We ran r2SCAN+rVV10 on HCl-treated MoO3(010) (alpha phase, bare before treatment, 5.4 molecules adsorbed per nm²) (lateral cell area of 1.29 nm²) (remark: a rebuilt layer, which a real surface needn't reach; from a provisional projection; the slab may be too thin) and found that its initial-state average ICOHP of the back bonds to Mo left unbroken, for surface O that gains 1 added H neighbours is -5.21 eV and its post-modification mean ICOHP of surviving back bonds to Mo at surface O bonded to 1 added H is -5.00 eV.